Computed values

Sn2ZrTiO6 in Pmm2, -1.5% uniaxial strain along [010] by GGA-PBEsol -> effective mass of electrons 0.32 m_e